First-principles data

At the HSE06 level, antisite Zn on the Ga sublattice complexed with antisite Ga on the Zn sublattice (Zn_Ga–Ga_Zn) in InGaZnO₄ [P2/m, no. 10] (cation-ordered structure, total magnetic moment 1 μB for q = +1 and 0 μB for q = 0, metastable configuration at q = 0) (remark: such values missed their lab check) shows an effective vibrational energy ħΩ of the charge +1 state along the +1/0 configuration coordinate of 24 meV, a relaxation energy in charge state 0, from the equilibrium geometry of charge state +1 of 1.04 eV, a SHR in charge state 0, from the geometry of charge state +1 of 28, an effective vibrational energy ħΩ of the charge 0 state along the +1/0 configuration coordinate of 31 meV and a photoluminescence linewidth at 0 K for recombination of a conduction-band electron with the defect in charge state +1 of 0.50 eV.